DFT results

Crystal, Symmetry, Theory, RPBE activation energy for NH₃ dissociation from the gas phase [eV], RPBE activation energy for NH₃* dissociation [eV], Transition-state energy E_TS for dissociative adsorption of NH₃ with the RPBE functional [eV], non-dissociative NH₃ adsorption energy with the RPBE functional [eV], RPBE dissociative adsorption energy of NH₃ (adjacent fragments) [eV]
BaMg₂Si₂(103) surface, "I4/mmm, No. 139", RPBE, 0.35, 0.97, 0.35, -0.62, -0.63